DFT results

At the LDA (VWN) level, 2H-niobium diselenide shows a DOS near EF (about ±0.2 eV) of 0.938 states/eV per atom.
According to r2SCAN+D3(BJ), a sheet of Sb2SeTe2 in R3m (1 layer) (remark: doubtful) has an ionization potential (IP) of 5.02 eV.